First-principles data

amorphous oxide of In and Zn in the atomic ratio 1:5, Zn atom (bonded to 5 O; 2.42 Å from the defect) at interstitial H (charge +1; as a hydroxyl; nearest metals Zn at 2.4 Å, Zn at 2.4 Å, Zn at 2.6 Å, Zn at 2.7 Å and Zn at 2.7 Å) by r2SCAN meta-GGA (remark: not checked against measurements; a learned potential made the glass; without the cell's charged background, about 0.2 eV higher per unit of positive charge; with the core hole its sign may differ) -> initial-state Zn 1s core-level binding energy shift relative to the Zn average in the defect-free film -0.41 eV, Zn 1s BE shift (initial state only, same atom, defective minus pristine) 0.19 eV
reaction Ru(chd)* + O* → Ru(cyclo[CH2CHCHCHCHCH])* + OH* on Ru(10-15), chd: 1,3-cyclohexadiene by optB88-vdW//rev-vdW-DF2 (remark: the same calculation in rev-vdW-DF2 missed its lab check; the barrier may be far too high, as the path may not begin at the reactant's lowest pose) -> reaction barrier referenced to the separately adsorbed reactants 1.39 eV
ZrO<sub>2</sub>:Mg (Pca2₁, 3.12% cation-site substitution, 1.56% of O sites vacant for charge balance), +2% biaxial strain relative to the polar phase's (111) plane, lowest-energy orientation for this phase, one Zr<sub>31</sub>MgO<sub>63</sub> SQS cell by DFT (PBEsol) (remark: not checked against measurements) -> min(a<sub>pc</sub>, b<sub>pc</sub>, c<sub>pc</sub>) 5.092 Å, intermediate edge length of the pseudocubic cell 5.107 Å, pseudocubic long-axis length 5.296 Å
chlorinated α-Al<sub>2</sub>O<sub>3</sub>(0001) surface with 5.1 terminal Cl/nm² and 5.1 bridging OH/nm², etch step *AlCl + *O + HF(g) + HF(g) → *AlCl-F + *O-H + HF(g) (HF splitting its H-F bond over AlCl and O, with a second HF as the proton's relay), simulation box with 1.37 nm² in-plane area by HSE06-D3(BJ)//r2SCAN+rVV10 (remark: not checked against measurements) -> total binding energy of the two coadsorbed reactants relative to the free molecules and surface (negative if bound) -0.77 eV, energy of reaction for infinitely separated reactants and products -0.44 eV, overall reaction energy at the best site identified (reactants and products both separated) -0.57 eV, relative energy of the adsorbed product state (separated reactants = 0) -0.90 eV, E<sub>des</sub> of the gaseous product 0.45 eV
a-InGaZnO<sub>4</sub> (low density, 5.24 g/cc), O atom (of a hydroxyl; neighbours In at 2.11 Å (which has 5 O), Zn at 2.17 Å (4 O), Zn at 2.19 Å (4 O); H at 0.973 Å; 0.97 Å from the defect) at interstitial H (charge +1; as a hydroxyl; nearest metals In at 2.6 Å, Zn at 2.7 Å, Zn at 2.7 Å, Zn at 2.7 Å and Ga at 3.3 Å), 1 eV smearing, energy calibration from the experimental ZnO peak position by r2SCAN with a full core hole (remark: not checked against measurements; a learned potential made the glass) -> O K-edge absorption cross section at the 1st of 2 peaks 1.56 Mb, O K-edge XAS peak cross-section (peak 2 of 2) 0.45 Mb
the Al adatom on fcc Al(110), ideal cut by r2SCAN meta-GGA (remark: not checked against measurements; this ideal face wouldn't be stable in equilibrium) -> Vineyard attempt frequency along [-110] 5.2 THz, absolute value of the imaginary vibrational frequency at the transition state, along [-110] 2.1 THz
aqueous-phase silicon–nitrogen bond cleavage by HF with participation of H<sub>3</sub>O⁺ in hydrogen-rich nitride or polysilazane modeled as the SiH<sub>3</sub>–NHSiH<sub>3</sub> cluster, 3 extra explicit H2O, [preassociated etchant] = 1 M, associative mechanism by ωB97M-V/SMD//B3LYP-D4 (remark: this method missed its lab check) -> relative Gibbs energy of the pre-reactive complex (25 °C, separated reactants as zero) 18.7 kJ/mol, activation free energy ΔG‡ from the isolated reactants to TS1 at 25 °C (H transfer with formation of the Si-F bond) 24.4 kJ/mol, ΔG(separated reactants → intermediate adduct) at 25 °C -28.0 kJ/mol, free energy of the second transition state (Si–N bond breaking) relative to the isolated reactants at 25 °C -14.0 kJ/mol, ΔG of the product complex vs. separated reactants (25 °C) -52.1 kJ/mol
Mo(CH2CHCH)Cp(CO)2 adsorbed on Mo(110) by rev-vdW-DF2 -> adsorbate net charge from Bader charge analysis -2.67 e, adsorption-induced work function shift Δφ for a surface area of 1.75 nm² per adsorbate -0.70 eV, top harmonic vibrational frequency of the adsorbed species 3162 cm-1